First-principles data

formula, system, functional, remark, initial-state O 1s binding-energy shift (relative to its element's mean in the defect-free film) [eV], initial-state O 1s binding-energy shift (relative to the same atom without the defect) [eV]
low-density amorphous structure of InGaZnO4 at 5.24 grams per cubic centimetre, "O atom (bonded to 1 In and 2 Zn; 2.68 Å from the defect) at an O vacancy holding two H (charge 0; as two H on metals; the missing O was bonded to 1 In, 1 Ga and 1 Zn; nearest metals Ga at 1.7 Å, Zn at 1.8 Å, In at 2.7 Å, Zn at 2.8 Å and In at 3.5 Å)", r2SCAN, not checked against measurements; a learned potential made the glass; with the core hole its sign may differ, -0.60, -0.15